{"compound": "CuBi₂Se₃Cl", "space_group": "C2/m", "system": "temperature: 900, bands: hse06, carriers: electrons, doping: 19", "method": "perturbation theory (r²SCAN)", "electronic contribution to the dielectric constant as entered in AMSET": 12.2}
{"compound": "Ba3SbBO3", "space_group": "P63/mmc", "system": "temperature: 900, bands: hse06, carriers: holes, doping: 19", "method": "perturbation theory (r²SCAN)", "electronic contribution to the dielectric constant as entered in AMSET": 5.0}
{"compound": "Ga₂SbSe₄", "space_group": "P4/nnc", "system": "temperature: 900, bands: hse06, carriers: holes, doping: 19", "method": "perturbation theory (r²SCAN)", "electronic contribution to the dielectric constant as entered in AMSET": 8.4}
{"compound": "TaI₂Cl₂", "space_group": "Immm", "method": "perturbation theory (r²SCAN)", "electronic contribution to the dielectric constant as entered in AMSET": 5.3}
{"compound": "BeCd₄S₅", "space_group": "I4̄", "method": "perturbation theory (r²SCAN)", "electronic contribution to the dielectric constant as entered in AMSET": 5.4}
{"compound": "ZnS", "space_group": "P6₂22", "method": "perturbation theory (r²SCAN)", "electronic contribution to the dielectric constant as entered in AMSET": 6.8}
{"compound": "TiGeTe₄", "space_group": "Cmc2₁", "method": "perturbation theory (r²SCAN)", "electronic contribution to the dielectric constant as entered in AMSET": 16.9}
{"compound": "VCuO₃", "space_group": "P1̄", "system": "temperature: 600, bands: hse06, carriers: electrons, doping: 19", "method": "perturbation theory (r²SCAN+U)", "electronic contribution to the dielectric constant as entered in AMSET": 6.0}
{"compound": "Cd₂SbBr", "space_group": "I4̄2d", "method": "perturbation theory (r²SCAN)", "electronic contribution to the dielectric constant as entered in AMSET": 7.2}
{"compound": "zinc blende AlSb", "method": "perturbation theory (r²SCAN)", "electronic contribution to the dielectric constant as entered in AMSET": 10.2}
{"compound": "In₂Te₂S", "space_group": "Cc", "system": "temperature: 600, bands: hse06, carriers: electrons, doping: 19", "method": "perturbation theory (r²SCAN)", "electronic contribution to the dielectric constant as entered in AMSET": 7.5}
{"compound": "Mg₄NaP₃", "space_group": "R3̄m", "method": "perturbation theory (r²SCAN)", "electronic contribution to the dielectric constant as entered in AMSET": 6.5}
{"compound": "chalcopyrite-type NaPN₂", "method": "perturbation theory (r²SCAN)", "electronic contribution to the dielectric constant as entered in AMSET": 3.8}
{"compound": "SrAlSiN3", "space_group": "Cc", "system": "temperature: 600, bands: hse06, carriers: holes, doping: 19", "method": "perturbation theory (r²SCAN)", "electronic contribution to the dielectric constant as entered in AMSET": 4.6}
{"compound": "Ca2CdSb2", "space_group": "Pnma", "method": "perturbation theory (r²SCAN)", "electronic contribution to the dielectric constant as entered in AMSET": 11.0}
{"compound": "As₂Te₂Se", "space_group": "R3̄m", "method": "perturbation theory (r²SCAN)", "electronic contribution to the dielectric constant as entered in AMSET": 32.9}
{"compound": "Sn₂K₂O₃", "space_group": "I2₁3", "method": "perturbation theory (r²SCAN)", "electronic contribution to the dielectric constant as entered in AMSET": 4.7}
{"compound": "MoSc₂O₆", "space_group": "P4₂/mnm", "method": "perturbation theory (r²SCAN+U)", "electronic contribution to the dielectric constant as entered in AMSET": 5.6}
{"compound": "Ca₃Si₂P₄", "space_group": "P2₁/c", "method": "perturbation theory (r²SCAN)", "electronic contribution to the dielectric constant as entered in AMSET": 8.6}
{"compound": "TiGeO₃", "space_group": "R3̄", "method": "perturbation theory (r²SCAN)", "electronic contribution to the dielectric constant as entered in AMSET": 5.6}
{"compound": "In₂TeS₂", "space_group": "I4₁md", "method": "perturbation theory (r²SCAN)", "electronic contribution to the dielectric constant as entered in AMSET": 5.5}
{"compound": "OsSbTe", "space_group": "P2₁/c", "system": "temperature: 300, bands: hse06, carriers: electrons, doping: 19", "method": "perturbation theory (r²SCAN)", "electronic contribution to the dielectric constant as entered in AMSET": 17.3}
{"compound": "Sn₂ZnBeAs₄", "space_group": "I4̄", "system": "temperature: 300, bands: hse06, carriers: electrons, doping: 19", "method": "perturbation theory (r²SCAN)", "electronic contribution to the dielectric constant as entered in AMSET": 12.4}
{"compound": "TiCu₂Se₃", "space_group": "C2/m", "method": "perturbation theory (r²SCAN)", "electronic contribution to the dielectric constant as entered in AMSET": 15.7}